Calculated properties

formula & space group & case & method & remark & result \\
\hline
alpha-cristobalite SiO2 (101) with NH2 sites at an areal density of 4.9 per nm² & - & reaction N-H* + SiMe3(NMe2) → N-SiMe3* + HNMe2 (first ligand exchange), 1.63 nm² cell & ωB97M-V//r2SCAN+rVV10 with a CCSD(T) cluster correction & not checked against measurements; the surface is metastable, as it has a lower form & energy of adsorption before reaction, with negative values for bound states -0.66 eV; energy of the separated products relative to the separated reactants -0.46 eV; reaction energy from separated reactants to adsorbed products, before desorption -0.90 eV; E_des of the gaseous product 0.44 eV \\
excess oxygen atom in a-W4N & - & mean over cells, at the most stable site & r2SCAN & a most stable site has a host atom moved to another place, and a lower one may have been missed; a learned potential made the glass & distance from O to the nearest host atom 2.05 Å; coordination number of O 4 \\
ScAl7N8 & Cm & Ti on Al's site, an ordered alloy, on the 2a site with 4 N neighbours at a mean 1.91 Å & r2SCAN with HSE06 band edges & this method missed its lab check & maximum stable charge state, q_max 1 e; minimum stable charge q_min -1 e \\
isolated neutral Nb–Ag diatomic system & - & lowest electronic state found, head-on collision, by centre-of-mass energy & scalar-relativistic ωB97M-V & not checked against measurements & classical turning point at 1000 eV 0.689 angstrom; classical turning point at 3000 eV 0.4877 angstrom \\
an O vacancy in amorphous Ga-Zn oxide (Ga:Zn = 1:2) & - & mean over sites, Fermi level at the conduction band minimum, against ½O2 & HSE06 & a learned potential made the glass; not checked against measurements & defect formation energy, q = +2 4.20 eV; defect formation energy, q = 0 3.67 eV \\
gas-phase dissociative electron attachment e⁻ + TaF5(NCMe) → TaF5⁻ + MeCN & - & NCMe: acetonitrile & ωB97M-V//ωB97X-D3(BJ) & not checked against measurements & thermochemical threshold at 0 K -0.21 eV \\
regular Al-O bond near the interface of Al2O3 on cation-terminated In0.5Ga0.5As(001) & - & 1.3 Å into the amorphous Al2O3 from interface 1, the upper cation-terminated (001) face of In0.5Ga0.5As against Al2O3, total charge 0, reaction: among the atoms of Al-O + H2, a step that breaks Ga-O, O-Al, O-Al and H-H and forms Ga-H, In-O and O-H & r2SCAN+rVV10 & one path at one site in one model; a more direct path may be much lower; not checked against measurements & activation energy of the reverse reaction 0.92 eV \\
gas-phase DEA reaction MgF(NH2) + e⁻ → Mg(NH2) + F⁻ & - & - & ωB97M-V//ωB97X-D3(BJ) & not checked against measurements & thermochemical threshold at 0 K 2.79 eV \\
gas-phase ion-pair formation e⁻ + AlH(OiPr) → Al(OiPr)⁺ + H⁻ + e⁻ & - & - & CCSD(T)//ωB97X-D3(BJ) & not checked against measurements & thermochemical threshold at 0 K 9.28 eV \\
formation of Ir* and F* from IrF* on the Ir(111) surface with C preadsorbed at an areal density of 3.9 nm⁻² & - & 1.03 nm² cell & RPBE//rev-vdW-DF2 & this method puts whole depositions too far uphill; the search may have missed a lower arrangement of the layer & reaction energy for separately adsorbed reactants and products 1.52 eV \\
an isolated pair of neutral Zn and Sb atoms & - & lowest electronic state found, spin-unrestricted & scalar-relativistic r2SCAN & - & net unpaired electron count at an internuclear distance of 0.3 Å 1; net unpaired electron count at an internuclear distance of 0.4 Å 1; net unpaired electron count at an internuclear distance of 0.45 Å 1; net unpaired electron count at an internuclear distance of 0.5 Å 1; net unpaired electron count at an internuclear distance of 0.6 Å 1; net unpaired electron count at an internuclear distance of 0.7 Å 1 \\
L21 CuNi2Sb & - & r2SCAN structure & PBEsol + Boltzmann transport with a constant mean free path & not checked against measurements; the lattice has imaginary phonons at 295 K in one or more functionals & transverse Lorentz-force magnetoresistance Δρ/ρ (mean over three axes, B × MFP = 100 T nm) 0.39 %; transverse Lorentz-force magnetoresistance Δρ/ρ (mean over three axes, B × MFP = 1000 T nm) 14 %; longitudinal orbital magnetoresistance Δρ/ρ at Bℓ = 100 T nm, averaged over three axes 0.20 %; longitudinal orbital magnetoresistance Δρ/ρ at Bℓ = 1000 T nm, averaged over three axes 7.4 % \\
non-crystalline InGaZnO4 & - & In atom (bonded to 6 O at 2.12 to 2.32 Å), defect-free, quenched sample 8 & LAK on r2SCAN geometries & such values missed their lab check, which had only other elements; a learned potential made the glass & ¹¹⁵In nuclear quadrupole coupling constant (C_Q) 96 MHz \\
GaN(0001) surface with 75% of the surface Ga sites terminated by OH and 25% by H2O & - & band of the torsion of OH bonded to Ga (mixed with the Ga-O stretch of OH bonded to Ga; torsion of OH2 bonded to Ga; the highest in wavenumber of 4 such; one mode per cell), 1.0 nm² cell & PBEsol & the slab has an unscreened polarization field & harmonic frequency 679 cm⁻¹ \\
aqueous half-reaction [CoCl4(H2O)2]⁻ + e⁻ ⇌ [CoCl4]²⁻ + 2 H2O & - & - & r2SCAN-D4/SMD//B3LYP-D4 with no outer waters and a literature proton hydration energy & the same calculation in ωB97M-V/SMD missed its lab check; the method's mean absolute error on like measurements is 0.26 V; a closed shell was kept, though an open one is lower; a structure keeps a stray imaginary mode & standard-state reduction potential referenced to SHE 1.40 V \\
AlAs (aluminum arsenide) & - & oxygen substitutional on arsenic (O(As)), charge +1, O relaxed off the site, no free-carrier scattering, 1e20 defects/cm³ & r2SCAN + T-matrix and Boltzmann transport & this method missed its lab check on dopants that give free carriers; the defect's scattering is probably a little low & thermal conductivity (lattice part, 200 K) 44.3 W/mK; thermal conductivity (lattice part, 400 K) 26.9 W/mK; thermal conductivity (lattice part, 600 K) 20.0 W/mK \\
Si(100)-(2×1), with one H on each dimer atom & - & etch step (*Si)2(*SiH)CH + HCl(g) → (*Si)2CH2 + *SiHCl (HCl breaking the C-Si dimer bond; C in place of the reacting Si atom), 1.18 nm² cell & transition-state theory on rev-vdW-DF2//r2SCAN+rVV10 & r2SCAN+rVV10 missed its lab check on barriers & log₁₀ of the barrier-crossing rate (s⁻¹ per free site) from the gas phase at 25 °C and 1 Torr -19.1; log₁₀ of the barrier-crossing rate (s⁻¹ per free site) from the gas phase at 250 °C and 1 Torr -9.6; log₁₀ of the barrier-crossing rate (s⁻¹ per free site) from the gas phase at 600 °C and 1 Torr -4.3; log10 of the elementary-step rate constant in s⁻¹ from the adsorbed state at T = 25 °C -13.7; log10 of the elementary-step rate constant in s⁻¹ from the adsorbed state at T = 250 °C -2.6 \\
dimerized Si0.5Ge0.5(100) (2×1) with one Cl at each end of every dimer, after O adsorption at an areal density of 6.5 atoms per nm² & - & reaction O(g) → O(surface), 1.23 nm² cell & r2SCAN+rVV10 & this method missed its lab check on metals; a rebuilt layer, which a real surface needn't reach; one random arrangement of the alloy & mean energy of reaction for building up this coverage from zero -6.75 eV \\
an isolated pair of neutral Kr and Lu atoms & - & lowest electronic state found, relative to the separate atoms & scalar-relativistic Hartree-Fock & not checked against measurements & pair potential V(r) at r = 1.4 Å 48.67 eV; pair potential V(r) at r = 1.5 Å 34.57 eV; pair potential V(r) at r = 1.6 Å 24.68 eV; pair potential V(r) at r = 1.8 Å 12.61 eV; pair potential V(r) at r = 2 Å 6.530 eV; pair potential V(r) at r = 2.2 Å 3.517 eV \\
PH3 adsorbed on bare C54-TiSi2(001) & - & coverage 0.64 per nm², reacted: split into PH2 (on Si and Ti) and H (on Si and Ti), 1 P-H bond opened & r2SCAN+rVV10 & not checked against measurements; the thin slab distorts; the surface is metastable, as it has a lower form; other products may be lower & reactive adsorption energy from the gas (negative if exothermic) -1.46 eV \\
clean TiN(100) surface & - & reaction RuCp2 → C10H9Ru* + H* (by C-H scission, with the H going to the surface's N; RuCp2 = bis(cyclopentadienyl)ruthenium) at a full inhibitor layer of butanal (bound by butanal → C4H7O* + ½ H2; 5.6 per nm²), less one molecule per cell,, 1.78 nm² cell & rev-vdW-DF2//r2SCAN+rVV10 & not checked against measurements; a spectator ligand has slipped on or left its metal & reaction energy with the products still adsorbed, referenced to the separated reactants 2.94 eV \\
reaction (Cp)* → cyclo[CCHCHCHCH]* + H* on Al/Ni-terminated NiAl(110) precovered with 12.8 Al per nm² & - & 0.94 nm² cell & harmonic transition-state theory on rev-vdW-DF2 & this method missed its lab check on clean surfaces' barriers & log10(k_rev/s⁻¹) at 300 °C, per site at unit coverages 4.1 \\
Al-terminated θ-CuAl2(110) / L12 Al3Sc(111) junction & - & listed from the bottom up, matched at 4:3 surface cells, strained by up to 2.1%, close-packed rows parallel & PBEsol & the same calculation in r2SCAN missed its lab check; an idealized interface & interfacial work of adhesion between the CuAl2 underlayer and the Al3Sc overlayer 2.08 J m-2 \\
O_i defect in amorphous In-Ga-Zn oxide, cation ratio In:Ga:Zn = 5:1:3 & - & at a site where it rests at charge 0 as a peroxide ion, with O bonded to Zn at 2.02 Å, Zn at 2.03 Å, In at 2.40 Å, and O bonded to In at 2.13 Å, In at 2.14 Å, Fermi level at the conduction band minimum, against ½O2 & HSE06 (relaxed in HSE06) & a learned potential made the glass; not checked against measurements, and a related check on crystals missed; one site in one model & defect formation energy, q = 0 0.87 eV \\
Mo(110) surface with a 1/2 ML (2×1) oxygen overlayer in threefold sites & - & F atom (in F5W; bonded to W, and to Mo of the surface; one of 2 alike) of the adsorbed product of the step WF6 → WF5* + F*, coverage 0.89 per nm² & r2SCAN on r2SCAN+rVV10 geometries & the product may have lower forms & net Bader charge of the fluorine atom in the ground state -0.71 e; final-state Bader charge of F, including the core-hole charge -0.06 e; adsorbate Bader electron gain in the core-hole state (overstates charge transfer) 0.55 \\
amorphous Ga-Zn oxide (Ga:Zn = 1:1) & - & Ga atom (bonded to 4 O at 1.83 to 1.87 Å) (the higher in coupling of 2 such), defect-free, quenched sample 1 & r2SCAN & such values missed their lab check; a learned potential made the glass & NQCC C_Q for Ga-71 5.7 MHz; quadrupolar asymmetry 0.79 \\
amorphous InGaZnO_x (In/Ga/Zn molar ratio 2/1/3) & - & In atom (bonded to 6 O at 2.12 to 2.28 Å), defect-free, quenched sample 1 & LAK on r2SCAN geometries & such values missed their lab check, which had only other elements; a learned potential made the glass & ¹¹⁵In nuclear quadrupole coupling constant (C_Q) -192 MHz \\
baddeleyite-type hafnium oxide & - & interstitial molybdenum (Mo(i)), net spin 0 μB at charge +6 and 1 μB at charge +5 & DD-r2SCAN & an unsure charge correction; the host also self-traps holes; such values missed their lab check & vertical photoionization energy for hole emission from charge state +6 1.56 eV \\
the reaction Ru(C2H4)* → Ru* + C2H4* on Ru(0001) & - & - & harmonic transition-state theory on rev-vdW-DF2 & this method missed its lab check on barriers & log10 k_fwd (s⁻¹) at 200 °C 7.5; log10 k_fwd (s⁻¹) at 300 °C 8.4; log10 k_fwd (s⁻¹) at 400 °C 9.1; log10(k_rev/s⁻¹) at 300 °C, per site at unit coverages 8.3 \\
hexagonal rhenium diboride & P63/mmc & - & r2SCAN + spin-orbit coupling + Boltzmann transport & the same calculation in r2SCAN missed its lab check & a-axis phonon-limited resistivity at 673 K 35.5 μΩ·cm; phonon-limited electrical resistivity along c at 673 K 8.93 μΩ·cm; direction-averaged phonon-limited resistivity at 673 K 17.8 μΩ·cm \\
isolated neutral Ca–Sb diatomic system & - & lowest electronic state found, relative to the separate atoms & scalar-relativistic r2SCAN & not checked against measurements & pair potential V(r) at r = 1.2 Å 80.16 eV; pair potential V(r) at r = 1.3 Å 54.96 eV; pair potential V(r) at r = 1.4 Å 37.24 eV; pair potential V(r) at r = 1.5 Å 25.32 eV; pair potential V(r) at r = 1.6 Å 17.28 eV; pair potential V(r) at r = 1.8 Å 7.872 eV \\
gaseous NI & - & name: nitrogen monoiodide & binary-encounter-Bethe (BEB) theory on Hartree-Fock orbitals with an ωB97M-V threshold & not checked against measurements; its ionization threshold is unsure & total electron-impact ionization cross section at 70 eV 6.42 Å²; total electron-impact ionization cross section at 100 eV 6.04 Å²; total electron-impact ionization cross section at 200 eV 4.58 Å²; total electron-impact ionization cross section at 500 eV 2.60 Å²; total electron-impact ionization cross section at 1000 eV 1.55 Å² \\